Calculated properties

When BaTiAs₂O₈ (P-3) is calculated with DFT-PBEsol, the ΔHf is -2.1 eV/atom.
When Pd₃Si (Pm-3m) (constrained to the Ni₃Si lattice) is calculated with MACE-MPA-0 (machine-learned potential), the bulk elastic modulus is 801 GPa.
When B₃Sb₂As (P3m1) is calculated with DFT (LDA), the reciprocal of the direction-averaged inverse hole effective mass is 0.223 m_0.
When PdSn₄ (Ccce) is calculated with DFT (r2SCAN), the first-shell Sn bond distance (max.) is 2.816 Å.
We ran DFT (r2SCAN) on Sr4AgCu3 (Pmm2) (-1% uniaxial strain along [100]) and found that its a-axis lattice constant is 4.410 Å, its lattice constant b is 4.514 Å, its lattice constant c is 11.69 Å, its D_calc is 4.632 g/cm^3, its nearest-neighbor distance averaged over all atoms is 2.896 Å and its shortest Cu nearest-neighbour distance is 2.540 Å.
We ran DFT (LDA) on C₅H₇Br₂N₅ (Pnma) (constrained to the C₅H₇Cl₂N₅ lattice) and found that its reciprocal of the direction-averaged inverse hole effective mass is 2.143 m_0.
When Pu2C3-type Y₂C₃ is calculated with PBEsol+SOC, the N(E) within ~0.4 eV of EF is 0.359 states/eV per atom.
We ran PET-MAD-S 1.6 (machine-learned potential) on In2CO (R-3m) (+0.8% biaxial strain in the (0001) plane) and found that its volume is 15 Å³/atom.
We ran PBEsol+SOC on U₂Mn (P6/mmm) and found that its magnetic moment per atom is 0.4 μ_B/atom.
We ran HISS+SOC on PtRhNiAl₃ (P4mm) (+2.4% [110] uniaxial strain, lateral dimensions fixed) and found that its calculated energy gap is 0.0 eV.
When VFeCoNi (Pmmm) is calculated with DFT-PBEsol (remark: doubtful; without LO-TO splitting), the highest Γ-point phonon frequency is 289 cm^-1.
When GaBr₂ (C2/m) (under 3 GPa) is calculated with r2SCAN+rVV10, the volume is 28 Å³/atom.
We ran PBEsol+SOC on Co5Ir (P4/mmm) and found that its magnetic moment per atom is 1.3 μ_B/atom.
We ran r2SCAN+D3(BJ) on NbMoSe₄ (Pm) and found that its a-axis lattice constant is 5.874 Å, its lattice constant b is 3.390 Å, its lattice constant c is 6.638 Å, its D_calc is 6.648 g/cm^3, its nearest-neighbor distance averaged over all atoms is 2.545 Å and its angle between the a and c axes of the conventional cell is 107.5 °.
We ran DFT-PBEsol on W3NP (I4/mcm) (remark: without LO-TO splitting) and found that its highest Γ-point phonon frequency is 750 cm^-1.
When SrPtSbAs (P2₁/m) is calculated with PET-OMAD-S (machine-learned potential), the volume is 24 Å³/atom.
When C3H12InN (R3m) (at 3 GPa) is calculated with HSE06+D3, the calculated smallest valence-to-conduction band gap at the same k-point is 6.278 eV and the reciprocal of the direction-averaged inverse hole effective mass is 1.284 m_0.
When Ga₅P₂AsSb₂ (I-4m2) ((001) biaxial strain, ε∥ = -3%, ε⊥ = 0) is calculated with DFT (r2SCAN), the reciprocal of the direction-averaged inverse hole effective mass is 0.159 m_0, the elastic strain energy is 23.49 meV/atom and the average in-plane stress (σxx + σyy)/2 (tensile > 0) is -5.477 GPa.
We ran DFT (r2SCAN) on La₄MoSbSe₂ (P2/m) and found that its volume is 31 Å³/atom.
We ran DFT (r2SCAN) on Pd3TeSSe4 (P3m1) (+1% biaxial strain in the (0001) plane) and found that its calculated energy gap is 0.0 eV.
When Nb₂Mo₃Se₁₀ (Cm) is calculated with r2SCAN+D3(BJ), the a-axis lattice constant is 12.95 Å, the lattice constant b is 3.366 Å, the lattice constant c is 15.03 Å, the D_calc is 6.678 g/cm^3, the nearest-neighbor distance averaged over all atoms is 2.542 Å and the angle between the a and c axes of the conventional cell is 106.4 °.
When La₂Y₂Ge₂O (I4/mmm) is calculated with hybrid DFT (HSE06), the volume is 24 Å³/atom.
When MoCo₃Si₄ (R3) ((10-10) biaxial strain, ε = +3%) is calculated with GAM (remark: doubtful: the average over energy may be far from the value at the Fermi level itself, and can even change the other way), the N(E) within ~0.2 eV of EF is 0.819 states/eV per atom.
We ran r2SCAN+D3(BJ)+SOC on Zr₂TiVS₈ (P-3m1) (under 4 GPa) and found that its maximum local spin moment is 1.289 Bohr magnetons and its largest orbital moment magnitude on any atom is 0.016 Bohr magnetons.
When Hf₂TiMoN₂ (Amm2) is calculated with PET-OMat-S (machine-learned potential), the Hill shear modulus is 90.51 GPa, the Hill Young's modulus EH is 237.8 GPa, the Voigt-Reuss-Hill Poisson ratio ν_VRH is 0.314, the polycrystalline P-wave velocity is 5.618 km s⁻¹, the isotropic aggregate VS is 2.927 km s⁻¹ and the Debye temperature from elastic constants is 406.0 K.
We ran HSE06+D3(BJ) on Pt₅S₂Se₄Te₄ (P3m1) (remark: doubtful: it includes the strain energy of another functional's geometry) and found that its ΔHf is -0.4 eV/atom.
We ran EAM (force field) on Ti₃MoAl₂ (Cmmm) ((100) biaxial strain, ε = -3%) and found that its volume is 17 Å³/atom.
When CS14 (R-3m) (at 8 GPa) is calculated with DFT (LDA), the calculated energy gap is 2.0 eV.
When Cr₂MoMnO₈ (Cm) is calculated with hybrid DFT (HSE06) (remark: doubtful), the calculated energy gap is 0.4 eV.
We ran GAM on Sr2IrPt3In4 (P-4m2) and found that its volume is 25 Å³/atom.
We ran DFT (r2SCAN) on Ba₂PtNiSe₆ (Fm-3m) and found that its D_calc is 6.753 g/cm^3, its nearest-neighbor distance averaged over all atoms is 2.665 Å, its a-axis lattice constant is 9.953 Å and its mean distance d_avg of the 2 nearest atoms from the Se site is 2.488 Å.
We ran PET-MAD-S 1.6+D3(BJ) (machine-learned potential) on Rb₂I₃BrF₂ (Amm2) (Amm2-ordered, unlike-pair fraction 0%) (remark: doubtful) and found that its volume is 33 Å³/atom.